Simulation summary

Compound, Symmetry, Case, Theory, Mean atomic volume [Å3/atom]
YSi3, Pm-3m, at 10 GPa, PET-OMAD-S (machine-learned potential), 15